DFT results

According to GGA-PBE, Cs3KAg2Sb2 in Pm has an average distance from the Sb site to its 2 nearest neighbors of 2.720 Å.

At the PBE+D3(BJ) level, SbPN2Cl4 in Cm shows an average distance from the Sb site to its 2 nearest neighbors of 1.946 Å.

According to GGA-PBEsol, LaTi2SbO6 in Cm has an average distance from the Sb site to its 2 nearest neighbors of 2.182 Å.

At the GGA-PBEsol level, AlB4N3Sb2 in Cm shows an average distance from the Sb site to its 2 nearest neighbors of 2.578 Å.